crystal	symmetry	method	bulk modulus [GPa]
YbCoGa5	P4/mmm, #123	DFT-r2SCAN	92
Cs2Li2NpS4	C2/m, #12	r2SCAN+rVV10	37
Pd2Zn	I4/mmm, #139	DFT-r2SCAN	167
SrCa2S3	Immm	DFT-r2SCAN	58